[r2SCAN meta-GGA] RbAuO (I4/mmm): electric field gradient V_zz at Au = -43.5 ×10²¹ V/m², η_Q(Au) = 0.15
[r2SCAN + spin-orbit coupling] Mn2PdAu9 (P4/mmm): orbital moment of Mn for c-axis magnetisation = -0.003 μ_B, orbital magnetic moment of manganese with spins along the a axis = 0.003 μ_B
[r2SCAN meta-GGA] Pt2Sc5Sb (I4/mcm): electric field gradient V_zz at Pt = 18.0 ×10²¹ V/m², η_Q(Pt) = 0.05
[r2SCAN with HSE06 band edges] Y4Ti3GeO14 (R-3m), Ti vacancy: charge-state transition level (4+/3+) referenced to the VBM = 0.99 eV, charge-state transition level (4+/3+) under the CBM = 3.50 eV
[r2SCAN meta-GGA] Au2CoLa4 (C2/m): modulus of the gold nuclear quadrupole coupling e²Qq/h = 160 MHz, max. NQR freq. (Au) = 82.8 MHz
[r2SCAN + spin-orbit coupling] Al2Fe2CaB (P4/mmm): orbital moment of Fe for c-axis magnetisation = 0.031 μ_B, m_orb(Fe) for M ∥ [1 −1 0] = 0.046 μ_B
[r2SCAN meta-GGA] Au4CuPd4 (I4/mmm): modulus of the gold nuclear quadrupole coupling e²Qq/h = 65.0 MHz, max. NQR freq. (Au) = 32.5 MHz
[r2SCAN + spin-orbit coupling] FeRhAs (P21/m): magnetocrystalline anisotropy K = 0.14 MJ/m³, magneto-crystalline anisotropy energy E_MCA = 0.036 meV per magnetic atom
[r2SCAN+rVV10] NbCs2At2Br4 (I4/mmm): cesium 5p occupation number per atom = 6.0, band center ε_5p − E_VBM of occupied Cs states = -8.56 eV, niobium 4d occupation number per atom = 3.7, astatine 6p occupation number per atom = 5.3, band center ε_6p − E_VBM of occupied At states = -2.14 eV, bromine 4p occupation number per atom = 5.4
[r2SCAN with HSE06 band edges] BaSO4 (Pnma), oxygen-site chlorine, site 4c at 0.19 0.25 0.55, in the growth that favours it most: formation energy at the VBM for charge state +1 = -1.07 eV
[r2SCAN + spin-orbit coupling] Sc3FeCo2 (P4/mmm): magnetocrystalline anisotropy K = -0.037 MJ/m³, magneto-crystalline anisotropy energy E_MCA = -0.0074 meV per magnetic atom
[r2SCAN meta-GGA] IrThBC (P4/nmm): electric field gradient V_zz at C = -1.17 ×10²¹ V/m²
[r2SCAN with HSE06 band edges] LiVO5Te (P212121), vanadium-site silicon, in the growth that favours it most: formation energy at the VBM for charge state 0 = 2.04 eV, formation energy at the VBM for charge state -1 = 3.62 eV
[r2SCAN meta-GGA] CoSr2N (P4/mmm): Neel temperature = 245 K, MFA critical temperature T_c = 733 K, bandwidth of spin-wave excitations = 409 meV, maximum magnon velocity v_max = 230 km/s
[r2SCAN meta-GGA] AuPdAgF6 (P42nm), 197Au Mössbauer spectrum: quadrupole splitting (QS) at the Au site = 0.26 mm/s, electric field gradient V_zz at Au = 2.32 ×10²¹ V/m², η_Q(Au) = 0.56
[r2SCAN meta-GGA] AlAuZr2 (I4/mmm), 197Au Mössbauer spectrum: quadrupole splitting (QS) at the Au site = -0.67 mm/s, electric field gradient V_zz at Au = -6.35 ×10²¹ V/m², η_Q(Au) = 0.00
[r2SCAN meta-GGA] AuPd7P2 (I4/mmm), 197Au Mössbauer spectrum: quadrupole splitting (QS) at the Au site = 0.24 mm/s, electric field gradient V_zz at Au = 2.31 ×10²¹ V/m², η_Q(Au) = 0.00
[r2SCAN meta-GGA] Ca2IrC2 (P-3m1): electric field gradient V_zz at Ir = -66.9 ×10²¹ V/m², η_Q(Ir) = 0.00
[r2SCAN + spin-orbit coupling] Rh6CoFe2 (Fmmm): Fe orbital magnetic moment (spin quantization axis along b) = 0.058 μ_B, orbital magnetic moment of iron with spins along the a axis = 0.064 μ_B, orbital magnetic moment of cobalt with spins along the a axis = 0.097 μ_B
[HSE06 + spin-orbit coupling] SiC (P3m1), holes: Seebeck coefficient S at T = 900 K and doping concentration 1e+20 cm⁻³ = 343 uV/K
[r2SCAN + spin-orbit coupling] AuCrTi2 (P4/mmm): orbital moment of Ti for c-axis magnetisation = 0.007 μ_B, m_orb(Ti) for M ∥ [110] = 0.000 μ_B, m_orb(Cr) for M ∥ [110] = -0.003 μ_B, m_orb(Au) for M ∥ [110] = -0.002 μ_B
[r2SCAN with HSE06 band edges] OII-HfO2, hafnium-site niobium, in the growth that favours it most (remark: further charges may be stable): defect formation energy at mid-gap = -0.23 eV
[r2SCAN meta-GGA] SnIr2La4 (Cmcm), 193Ir Mössbauer spectrum: quadrupole splitting (QS) at the Ir site = 3.52 mm/s, electric field gradient V_zz at Ir = 22.8 ×10²¹ V/m², η_Q(Ir) = 0.11
[r2SCAN + spin-orbit coupling] HfCuTlSe3 (Cmcm) (remark: The undoped crystal's own electrons and holes change the coefficient by 10 μV/K or more up to 10¹⁸ per cm³ at 600 K and up to 10¹⁹ at 900 K, and the second set's often at heavier doping and lower temperature too. Those values hang on the gap, and on giving electrons and holes the same relaxation time. r2SCAN usually makes a gap too narrow. HSE06 gives these bands a gap of 1.19 eV): intrinsic carrier concentration n_i at T = 300 K = 6.2e+13 cm^-3